* YCI (space group C2/m): r²SCAN+D4 calculated density 5.07 g/cm³, formation energy ΔEcp relative to the most competing phases -20 meV/atom, DOS(EF) 0.34 per eV per atom
* Sc2Au2Sn (space group P4/mbm): r2SCAN ΔHf -0.81 eV atom⁻¹
* CaBeC (space group Pnma): r²SCAN+rVV10 net magnetization 0.00 μB/atom
* Pd₂BeAl (space group Fm3̄m), wavelength: 633, thickness: 10: PBEsol, from the optical spectrum free-carrier plasma frequency ωp 8.11 eV
* Rb3Ag3As2 (space group R-3m): r²SCAN+rVV10 net magnetization 0.00 μB/atom
* 4H-GaN: r²SCAN+rVV10 calculated direct band gap 2.26 eV; vs experiment: GaN (2H, P63mc): band gap = 3.39 eV (direct)
* Rb6W2MoO12 (space group C2/m), gap: HSE06, wavelength: 500, thickness: 500: r²SCAN with independent particles and HSE06's gap, at long wavelengths index of refraction n(λ → ∞) at the independent-particle level 1.71, zero-frequency birefringence at the independent-particle level 0.015
* CaPdSn₂ (space group Cmcm): r2SCAN solar absorptance of a flat surface 44 %, localized surface plasmon resonance quality factor −ε1/ε2 at 633 nm 0.00, optical reflectance for 633 nm light 50 %, visible light transmission (VLT) at 10 nm film thickness 26 %, reflectivity difference ΔR between polarisations at λ = 633 nm 16 points, mean interband contribution to Im ε between 800 and 2500 nm 21.7